Calculated properties

Calculations on gaseous FeH(CO)2 (name: dicarbonylhydridoiron) with binary-encounter-Bethe (BEB) theory on Hartree-Fock orbitals with an ωB97M-V threshold (remark: not checked against measurements; Hartree-Fock's electronic state may differ from DFT's; a ground state's spin is unsure) yield a total electron impact ionisation cross-section at 8 eV of 0.00971 Å², a total electron impact ionisation cross-section at 10 eV of 0.195 Å², a total electron impact ionisation cross-section at 12 eV of 0.556 Å², a total electron impact ionisation cross-section at 15 eV of 1.20 Å², a total electron impact ionisation cross-section at 20 eV of 2.44 Å² and a total electron impact ionisation cross-section at 30 eV of 4.95 Å².

Calculations on gaseous MoCp2(OMe)2 (name: bis(cyclopentadienyl)dimethoxomolybdenum) with binary-encounter-Bethe (BEB) theory on Hartree-Fock orbitals with an ωB97M-V threshold (remark: not checked against measurements; Hartree-Fock's electronic state may differ from DFT's) yield a total electron impact ionisation cross-section at 8 eV of 0.430 Å², a total electron impact ionisation cross-section at 10 eV of 1.30 Å², a total electron impact ionisation cross-section at 12 eV of 3.02 Å², a total electron impact ionisation cross-section at 15 eV of 6.11 Å², a total electron impact ionisation cross-section at 20 eV of 13.1 Å² and a total electron impact ionisation cross-section at 30 eV of 23.9 Å².